EDIP (force field) predicts that open-framework Si (Si24) (space group Cmcm) (-0.5% biaxial strain in the (010) plane) has a lowest optical phonon at the zone centre (negative if imaginary) of 14.99 cm⁻¹. SevenNet-0 (machine-learned potential) predicts that Y3Lu5O4 (space group C2) has a lowest optical phonon at the zone centre (negative if imaginary) of 45.05 cm⁻¹.